O5 Pd1 Pm2 Ra1 in P4/mbm, No. 127 / DFT (r2SCAN) / ab-plane effective electron mass: 4.3 m_e / effective electron mass in the c direction: 2.4 m_e
Ag2 Al1 F8 Na1 in C2/m, No. 12 / DFT (r2SCAN) / m_e* along [101]: 7.8 m_e / effective mass of electrons along the crystallographic b axis: 25 m_e